{"compound": "Ta8Al", "space_group": "C2/m", "method": "BEEF-vdW", "electronic density of states near the Fermi level (within about 0.4 eV) [states/eV per atom]": 0.975}
{"compound": "Ruddlesden–Popper Sr3Ti2O7", "system": "substitutional gold impurity at the titanium site, 1 out of 8", "method": "optB88-vdW", "theoretical largest energy gap near the Fermi level [eV]": 0.535, "theoretical highest occupied to lowest unoccupied eigenvalue gap [eV]": 0.000, "experiment": "undoped Sr3Ti2O7 (layered perovskite, I4/mmm): band gap = 3.2 eV"}
{"compound": "SrPt2CuSi2", "space_group": "P-3m1", "system": "Ge substituting for Si, 1 in 8", "method": "SOGGA", "electronic density of states near the Fermi level (within about 0.4 eV) [states/eV per atom]": 0.353}
{"compound": "Hf2MoPtSi2", "space_group": "No. 31", "system": "substitutional zirconium impurity at the hafnium site (9-fold site), 1 out of 8", "method": "HSE", "substitution energy [eV]": -0.25}
{"compound": "Ba5Pt2In", "space_group": "Fmmm", "system": "neutral In vacancy, 32-atom cell, from the pure elements", "method": "r²SCAN", "formation enthalpy [eV]": 1.68}
{"compound": "BiTeO4", "space_group": "No. 1", "system": "substitutional antimony impurity at the tellurium site (3-fold site), 1 out of 8", "method": "DSH", "remark": "doubtful", "theoretical largest energy gap near the Fermi level [eV]": 1.754}
{"compound": "InGa4As2Sb3", "space_group": "No. 160", "system": "(11-20) face, 4.3-Å-thick slab", "method": "GGA-PBEsol", "ionization potential (IP) [eV]": 4.97}
{"compound": "Ga2BN3", "space_group": "No. 44", "method": "PET-OMat-S (machine-learned potential)", "volume per atom [Å3/atom]": 9.6}
{"compound": "Sn4As3S", "space_group": "Cmmm", "system": "neutral As vacancy (site 1 of 2), 32-atom cell", "method": "GGA-PBEsol", "electronic density of states near the Fermi level (within about 0.4 eV) [states/eV per atom]": 0.383}
{"compound": "Co3Zn", "space_group": "No. 123", "method": "r²SCAN", "formation energy per atom [eV per atom]": -0.01}
{"compound": "YScIrNi", "space_group": "No. 216", "system": "(110) face, 9.2-Å-thick slab", "method": "HISS", "theoretical bandgap energy [eV]": 0.00}
{"compound": "Ca4Ag3Ge", "space_group": "No. 166", "system": "substitutional bismuth impurity at the germanium site, 1 out of 4", "method": "MS1", "remark": "doubtful: it includes the strain energy of another functional's geometry", "substitution energy [eV]": -0.53}